DFT results

[HSE06-D3(BJ)//r²SCAN+rVV10] SnF4(001), reaction Sn(SCH3)3* + F* → Sn vacancy + SnF(SCH3)3(g) at a top Sn atom (originally bonded to 6 F), 1.65 nm² cell (remark: not checked against measurements; a state may be metastable): E_des(etch product) = 3.55 eV